DFT results

Task: estimate the PBE result for Ni2SeS [P-6m2, #187].
Answer: volume 14 Å³ per atom

Task: estimate the rigid-ion Morse (force field) result for Ca4ZnO5 [I4/mmm, #139] (ε_[001] = +3%, uniaxial).
Answer: volume 13 Å³ per atom